Simulation summary

We ran RPBE//rev-vdW-DF2 on the surface reaction H2* + F* → HF* + H* on the Mo(111) surface (remark: not checked against measurements) and found that its ΔE of reaction with adsorbates at infinite separation is 0.65 eV.
We ran rev-vdW-DF2 on the reaction RuCp2* + O* → Ru(Cp)* + cyclo[CH(O)CHCHCHCH]* on Ru(10-15) (remark: this method puts whole depositions too far uphill) and found that its ΔE of reaction with adsorbates at infinite separation is -0.33 eV.